DFT results

When InNTi3 (C2/m) is calculated with r²SCAN, the elastic constant (C11) is 268 GPa, the elastic constant (C12) is 81.1 GPa, the elastic constant (C13) is 72.6 GPa, the elastic constant (C22) is 272 GPa, the elastic constant (C23) is 123 GPa and the elastic constant (C33) is 198 GPa.
We ran r²SCAN on CuInTi4Se8 (R3m) and found that its energy above hull is 12 meV/atom, its cohesive energy is 4.36 eV/atom and its density is 5.34 g/cm³.
We ran r²SCAN on Al4CePu (F-43m) and found that its formation energy is -0.50 eV per atom.
When BPd3Zn (Cmmm) is calculated with r²SCAN, the permittivity at 633 nm (ε1) is -0.06 and the permittivity at 633 nm (ε2) is 20.
We ran r²SCAN on TaRhIrGa (I-4m2) and found that its resistivity times mean free path along worst axis is 72.6 ×10⁻¹⁶ Ω m².
When Ca2Cl8NaPb (P2/m) is calculated with HSE06, the calculated band gap is 0.83 eV.
When As4Ba3P (Pnma) is calculated with r2SCAN+rVV10, the field gradient Vzz (P) is 4.78 ×10²¹ V/m² and the field gradient's asymmetry (P) is 0.84.
We ran r2SCAN+rVV10 on C12H18BrNO3 (P21) and found that its electron mass (along b) is 1.9 m_e.